compound	symmetry	method	remark	mixing enthalpy with respect to I4/m Tl2SeBr6 and I4/m In2SeBr6 [meV atom⁻¹]
TlInSeBr6	I-4	HSE06 hybrid DFT	doubtful: the cell and its end members may not have kept one structure	0.060